Calculated properties

r2SCAN-L predicts that a Sn substitutional on Al (SnAl) in β-aluminum titanate (1 in 12) (remark: doubtful) has a total magnetic moment per cell of 1 μ_B. HSE06 hybrid DFT gives P substituting for O in trigonal silver fulminate (AgNCO) in R-3 (1 in 6) (remark: doubtful) a total magnetic moment per cell of 0.000 μ_B and a largest on-site spin moment of 0.000 μ_B. SOGGA11 gives a S substitutional on O (SO) (site 1 of 3) in CuB2SnO6 in P-1 (1 in 18) a total magnetic moment per cell of 3 μ_B and a largest on-site spin moment of 0.667 μ_B. r2SCAN meta-GGA predicts that a Ca substitutional on Ga (CaGa) in Ga2S2Te in I4_1md (4.17% Ca) has a total magnetic moment per cell of 1 μ_B and a largest on-site spin moment of 0.296 μ_B. r2SCAN+D3(BJ)-ATM gives a neutral missing As atom (VAs) (site 3 of 7) in InGa4Al2As7 in R3m (42-atom cell) (remark: doubtful: the moment doesn't fit the electron count, so bands are partly filled on this k-mesh) a total magnetic moment per cell of 0.875 μ_B and a largest on-site spin moment of 0.096 μ_B. BEEF-vdW gives a Ge substitutional on P (GeP) (next to 4 Al) in In3Al3P2As4 in P3m1 (1 in 6) (remark: doubtful: the moment doesn't fit the electron count, so bands are partly filled on this k-mesh) a total magnetic moment per cell of 0.551 μ_B and a largest on-site spin moment of 0.077 μ_B. r2SCAN0 predicts that a N substitutional on O (NO) in K2LaO6I in Fm-3m (4.17% N) has a total magnetic moment per cell of 1 μ_B and a largest on-site spin moment of 0.594 μ_B. r2SCAN+D3(BJ)-ATM predicts that Si substituting for P in Al4N3P in Pm (1 in 4) has a total magnetic moment per cell of 1 μ_B and a largest on-site spin moment of 0.069 μ_B. DFT (PBEsol) predicts that a Te substitutional on Cl (TeCl) in KO2Cl in Cmcm (1 in 8) has a total magnetic moment per cell of 1 μ_B. DFT (PBEsol) gives an Al substitutional on Sn (AlSn) in orthorhombic strontium stannate in Pnma (1 in 8) (remark: doubtful: the moment doesn't fit the electron count, so bands are partly filled on this k-mesh) a total magnetic moment per cell of 0.768 μ_B and a largest on-site spin moment of 0.114 μ_B. r2SCAN meta-GGA predicts that a Rb substitutional on Sr (RbSr) in Sr2PrSbO6 in P2_1/c (25% Rb) has a total magnetic moment per cell of 3 μ_B and a largest on-site spin moment of 1.485 μ_B. DFT (PBEsol) gives a neutral missing Ca atom (VCa) in K3CaHP2O8 in C2/m (60-atom cell) a total magnetic moment per cell of 2 μ_B and a largest on-site spin moment of 0.142 μ_B.